C15H10MnO7 in C2/c
functional: r2SCAN+rVV10
electron effective mass m*: 4.50 m_0

AlPO4 in P21, no. 4
functional: r²SCAN
electron effective mass m*: 0.57 m_0

Cs2Au2SnS4 in Fddd, no. 70
functional: r2SCAN+rVV10
electron effective mass m*: 0.44 m_0

K2H2S in I4/mmm, no. 139
functional: r²SCAN
electron effective mass m*: 0.61 m_0

CaGa2S4 in Cccm, no. 66
functional: r²SCAN
electron effective mass m*: 0.52 m_0

NdOsO4 in Pna21, no. 33
functional: r²SCAN
electron effective mass m*: 1.90 m_0

BaCrOsO6 in P312, no. 149
functional: r²SCAN
electron effective mass m*: 0.95 m_0

CuAmF6 in Fm-3m, no. 225
functional: r²SCAN
electron effective mass m*: 2.30 m_0

K2CaHgBr6 in R3, no. 146
functional: r2SCAN+rVV10
electron effective mass m*: 0.64 m_0

ZrTiRh2Bi2 in Pm, no. 6
functional: r²SCAN
electron effective mass m*: 2.00 m_0

SrEu(CN2)I2 in Cm
functional: r²SCAN
electron effective mass m*: 0.82 m_0

FeTiV4O12 in C2
functional: r2SCAN+U
electron effective mass m*: 4.80 m_0

Na2Zn3(SeO3)4·2H2O in C2/c, no. 15
functional: r2SCAN+rVV10
electron effective mass m*: 3.20 m_0

K2VP2S7 in C2/m, no. 12
functional: r2SCAN+rVV10
electron effective mass m*: 13.00 m_0

Sr2InUO6 in P21/c, no. 14
functional: r2SCAN+U
electron effective mass m*: 2.40 m_0

AuSnF6 in P-1
functional: r2SCAN+rVV10
electron effective mass m*: 40.00 m_0